DFT results

Sb2Se [P-3m1]
functional: r2SCAN+rVV10
rms displacement along one axis at 298 K (Sb): 0.122 Å
rms displacement along one axis at 298 K (Se): 0.120 Å

CaAg [Cmcm]
functional: r2SCAN
rms displacement along one axis at 298 K (Ca): 0.124 Å
rms displacement along one axis at 298 K (Ag): 0.129 Å